Simulation summary

amorphous SiO2 with 4.1×10¹⁴ OH/cm², tetrakis(ethylmethylamido)hafnium adsorbed on a full inhibitor layer of (dimethylamino)trimethylsilane (bound by SiMe3(NMe2) + H* → SiC3H9* + C2H7N; 2.8 per nm²), 1.45 nm² cell, gas at 10 Pa; transition-state theory on r2SCAN+rVV10 (remark: not checked against measurements; one patch of a glass that a learned potential made; the slab has a lower form; with estimated vibrations); lg θeq for molecular adsorption at 250 °C, with no reactions considered: -10.3